First-principles data

DFT (r2SCAN) run on In3Ga2P3As2 (R3m) finished: lowest optical phonon at the zone centre (negative if imaginary) = 36.60 cm⁻¹
DFT (PBEsol) run on ZnIn2S2Se2 (No. 1), under 2 GPa finished: lowest optical phonon at the zone centre (negative if imaginary) = 70.88 cm⁻¹
SevenNet-0 (machine-learned potential) run on CsRhF6 (No. 148) finished: lowest optical phonon at the zone centre (negative if imaginary) = 62.43 cm⁻¹
DFT (PBEsol) run on AgCu2AsTe4 (No. 121) finished: lowest optical phonon at the zone centre (negative if imaginary) = 37.09 cm⁻¹
MACE-MPA-0 (machine-learned potential) run on Mn4ZnSSeTe3 (No. 8) (remark: not the ground state) finished: lowest optical phonon at the zone centre (negative if imaginary) = 45.92 cm⁻¹
DFT (r2SCAN) run on Mg2SSe (No. 166), under 10 GPa finished: lowest optical phonon at the zone centre (negative if imaginary) = 176.4 cm⁻¹, mean lattice thermal conductivity at 300 K = 13.90 W/(m K), lattice thermal conductivity across the c axis at 300 K = 13.63 W/(m K), lattice thermal conductivity along the c axis at 300 K = 14.44 W/(m K), mean lattice thermal conductivity at 300 K with a single isotope of each element = 14.81 W/(m K)
DFT (r2SCAN) run on Mn2AlGe (No. 107), +2% strain applied along the [110] axis finished: lowest optical phonon at the zone centre (negative if imaginary) = 111.0 cm⁻¹
r2SCAN+D3(BJ) run on CaOF (No. 12) finished: lowest optical phonon at the zone centre (negative if imaginary) = 146.8 cm⁻¹, mean electronic relative permittivity = 2.583, long-wavelength refractive index (mean over directions) = 1.607
DFT-LDA run on Cd2Al2S2Se3 (No. 164) finished: lowest optical phonon at the zone centre (negative if imaginary) = 36.88 cm⁻¹
DFT (r2SCAN) run on WNi2 (No. 63) finished: lowest optical phonon at the zone centre (negative if imaginary) = 125.6 cm⁻¹
DFT (r2SCAN) run on AuInTe2 (No. 1), -0.8% equibiaxial strain in (001) finished: lowest optical phonon at the zone centre (negative if imaginary) = 23.17 cm⁻¹
DFT (PBEsol) run on Sr2PtCo3 (No. 166) finished: lowest optical phonon at the zone centre (negative if imaginary) = 59.12 cm⁻¹
DFT (PBEsol) run on In2Al5As4P3 (R3m), +0.5% biaxial strain in the (0001) plane finished: lowest optical phonon at the zone centre (negative if imaginary) = 33.17 cm⁻¹
DFT (PBEsol) run on NiAuPb2 (No. 164), under biaxial strain of -3.6% in the (10-10) plane, other dimensions fixed finished: lowest optical phonon at the zone centre (negative if imaginary) = 90.59 cm⁻¹
DFT (PBEsol) run on AgAuTe2 (No. 12) finished: lowest optical phonon at the zone centre (negative if imaginary) = 46.66 cm⁻¹
DFT (r2SCAN) run on BeZn2Te3 (No. 156), under 1.5 GPa finished: lowest optical phonon at the zone centre (negative if imaginary) = 40.59 cm⁻¹